FeMn₂CrTa₂ in C2/m | r²SCAN (remark: doubtful; without LO-TO splitting) | top optical phonon: 396 cm⁻¹
TaAg₃SSe₃ in R3m, (0001) in-plane biaxial strain of -0.75% | r²SCAN | strain normal to the (0001) plane: 0.827 %
PtZr₃Se₈ in P3̄m1 | rVV10 (remark: without LO-TO splitting) | top optical phonon: 248 cm⁻¹
SnVAsO6 in P312 | SOGGA (remark: not the ground state) | energy of formation: -1.70 eV per atom
CuMgCsSe₂ in Cmme | DFT-LDA | mean electron mass: 0.28 electron masses
B19 CdAu in Pmma, on the lattice of ZrAu | r²SCAN | mean distance to the nearest neighbour: 2.954 Å | mean distance from the Cd site to its 12 nearest neighbours: 3.031 Å
Sr2Cr3As2O2 in I-4m2, -3% biaxial strain in the (001) plane, other dimensions held | r²SCAN | lowest optical phonon at the zone centre (negative if imaginary): 46.24 cm⁻¹
AlBiPAs in R3m | GGA-PBEsol (remark: without LO-TO splitting) | top optical phonon: 396 cm⁻¹